When cubic K3SbS4 (space group I-43m, No. 217) is calculated with r²SCAN and r²SCAN+rVV10, the static dielectric constant is 7.3.
When rhombohedral Sb2S3 (space group R-3m, No. 166) is calculated with r²SCAN and r²SCAN+rVV10, the static dielectric constant is 148.0. Measurements on Sb2S3 (stibnite, Pnma) find a static permittivity of 180 (along c, 298 K, at 1 kHz).
We ran r²SCAN on Zn2PtO4 (space group P4322) and found that its static dielectric constant is 10.5.
We ran r²SCAN on Ca2In2O5 (space group Pnma) and found that its static dielectric constant is 13.0.
We ran r²SCAN on orthorhombic Mg6Sn2Si (space group Immm, No. 71) and found that its static dielectric constant is 21.6.
When orthorhombic Ca3MoN3 (space group Cmcm, No. 63) is calculated with r²SCAN+U and PBEsol+U, the static dielectric constant is 20.5.
When monoclinic MgSiAsP (space group Cc, No. 9) is calculated with r²SCAN, the static dielectric constant is 10.5.
When SrMn2CrF8 (space group Cmmm) is calculated with r²SCAN+U and HSE06, the static dielectric constant is 8.0.
We ran PBEsol+U on spinel MnGa2O4 and found that its static dielectric constant is 11.1.
When tetragonal Zr2FePdBi2 (space group I-42d, No. 122) is calculated with r²SCAN, the static dielectric constant is 33.2.
We ran r²SCAN on orthorhombic SrAg6O4 (space group Pnna, No. 52) and found that its static dielectric constant is 13.0.
We ran r²SCAN and HSE06 on Gd3CuGeS7 (space group P63) and found that its static dielectric constant is 15.4.
We ran r²SCAN on tetragonal SrScS2F (space group P4/mmm, No. 123) and found that its static dielectric constant is 29.9.
When hexagonal LaSF (space group P6_3/mmc, No. 194) is calculated with r²SCAN, the static dielectric constant is 20.0.
We ran r²SCAN and r²SCAN+rVV10 on orthorhombic InAsS3 (space group Pnma, No. 62) and found that its static dielectric constant is 18.8.
We ran r²SCAN on tetragonal Ti2RuPdSb2 (space group I-42d, No. 122) and found that its static dielectric constant is 29.1.
We ran r²SCAN and r²SCAN+rVV10 on orthorhombic SrCaMgAsP (space group Cmc2_1, No. 36) and found that its static dielectric constant is 14.2.
When Li2MgBr4 (space group Cmmm) is calculated with r²SCAN, the static dielectric constant is 9.9.
We ran r²SCAN on orthorhombic Ba2PtH6 (space group Cmce, No. 64) and found that its static dielectric constant is 13.7.
We ran r²SCAN on Ga5As2PS3 (space group Pmm2) and found that its static dielectric constant is 10.8.
We ran r²SCAN+U and HSE06 on melilite-type K2CoV2O7 and found that its static dielectric constant is 6.5.
When AgZn2AlTe4 (space group I-42m) is calculated with r²SCAN and r²SCAN+rVV10, the static dielectric constant is 10.1.
When orthorhombic Ag2SiSe3 (space group Cmc2_1, No. 36) is calculated with r²SCAN and r²SCAN+rVV10, the static dielectric constant is 10.5.
We ran r²SCAN and r²SCAN+rVV10 on GeSe2 (space group Ibam) and found that its static dielectric constant is 7.4.
When orthorhombic NaInBr4 (space group P2_12_12_1, No. 19) is calculated with r²SCAN and r²SCAN+rVV10, the static dielectric constant is 7.0.
We ran r²SCAN on Hf2NiRuSb2 (space group I-42d) and found that its static dielectric constant is 23.9.
We ran r²SCAN on tetragonal LaOF (space group P4/nmm) and found that its static dielectric constant is 14.2.
We ran r²SCAN+U and HSE06 on triclinic Zn2MnSbO6 (space group P1, No. 1) and found that its static dielectric constant is 15.2.
When rhombohedral La2CoGaO6 (space group R-3, No. 148) is calculated with r²SCAN+U, the static dielectric constant is 24.5.
We ran r²SCAN+U and HSE06 on cubic Cs2KMoF6 (space group Fm-3m, No. 225) and found that its static dielectric constant is 7.2.
When Cu3SbS3 (space group P212121) is calculated with r²SCAN, the static dielectric constant is 11.8.
When rhombohedral Mg4SnSi (space group R-3m, No. 166) is calculated with r²SCAN, the static dielectric constant is 21.3.